Calculated properties

Formula  Symmetry  Case  Method  Volume V from the Hammer–Hansen–Nørskov functional (RPBE) [Å³ per atom]  Formation energy computed using the RPBE functional [eV per atom]  Largest atomic magnetic moment calculated with the RPBE functional [Bohr magnetons]
MnPd2  Immm  compare: structure  RPBE  15.50  -0.293  3.93